Computed values

- amorphous Ga-Zn oxide (Ga:Zn = 2:1), Ga atom (bonded to 4 O; 3.97 Å from the defect) at interstitial H (charge +1; as a hydroxyl; nearest metals Ga at 2.4 Å, Ga at 2.4 Å, Ga at 2.6 Å, Ga at 2.9 Å and Ga at 2.9 Å): DFT-r2SCAN (remark: such values missed their lab check; a learned potential made the glass; includes a lasting rearrangement of the glass) ⁷¹Ga quadrupole coupling C_Q (eQV_zz/h) -10.6 MHz, asymmetry ηQ of the quadrupole coupling tensor 0.54
- amorphous phase of In-Ga-Zn-O with 1:4:1 cation stoichiometry, Ga atom (bonded to 5 O at 1.87 to 2.01 Å), melt-quench model no. 5, without defects: DFT-r2SCAN (remark: such values missed their lab check; a learned potential made the glass) ⁷¹Ga quadrupole coupling C_Q (eQV_zz/h) -13.7 MHz, asymmetry ηQ of the quadrupole coupling tensor 0.84
- amorphous GaZnO_x (Ga/Zn = 5/1), Ga atom (neighbours O at 1.84, 1.89 and 1.92 Å; H at 1.52 Å; nearest metal Zn at 2.87 Å; 1.52 Å from the defect) at an O vacancy holding two H (charge 0; as two H on metals; the missing O was bonded to 3 Ga; nearest metals Ga at 1.9 Å, Ga at 2.1 Å, Ga at 2.6 Å, Ga at 3.0 Å and Ga at 3.4 Å): HSE06 on r2SCAN geometries (remark: such values missed their lab check; a learned potential made the glass) ⁷¹Ga quadrupole coupling C_Q (eQV_zz/h) -29.3 MHz, asymmetry ηQ of the quadrupole coupling tensor 0.52
- amorphous In-Ga oxide (In:Ga = 1:5), Ga atom (bonded to 4 O; 3.03 Å from the defect) at interstitial H (charge -1; as a hydroxyl; nearest metals Ga at 2.5 Å, Ga at 2.6 Å, Ga at 2.8 Å, Ga at 3.0 Å and Ga at 3.2 Å): LAK on r2SCAN geometries (remark: such values missed their lab check; a learned potential made the glass; metals trap two of the electrons, and in HSE06 such forms are almost never as stable as charge +1; includes a lasting rearrangement of the glass) ⁷¹Ga quadrupole coupling C_Q (eQV_zz/h) -7.9 MHz
- amorphous InGaO_x (In/Ga = 1/2), Ga atom (bonded to 4 O; 1.79 Å from the defect) at an O vacancy (charge +2; the missing O was bonded to 1 In and 2 Ga; nearest metals Ga at 1.8 Å, In at 2.1 Å, Ga at 2.6 Å, Ga at 3.2 Å and In at 3.3 Å): LAK on r2SCAN geometries (remark: such values missed their lab check; a learned potential made the glass; includes a lasting rearrangement of the glass) ⁷¹Ga quadrupole coupling C_Q (eQV_zz/h) 19.8 MHz
- amorphous InGaO_x (In/Ga = 2/1), Ga atom (bonded to 5 O; 3.23 Å from the defect) at interstitial H (charge -1; as a hydroxyl; nearest metals In at 2.4 Å, Ga at 2.4 Å, In at 2.6 Å, In at 2.6 Å and In at 3.1 Å): DFT-r2SCAN (remark: such values missed their lab check; a learned potential made the glass; metals trap two of the electrons, and in HSE06 such forms are almost never as stable as charge +1; includes a lasting rearrangement of the glass) ⁷¹Ga quadrupole coupling C_Q (eQV_zz/h) 6.7 MHz, asymmetry ηQ of the quadrupole coupling tensor 0.29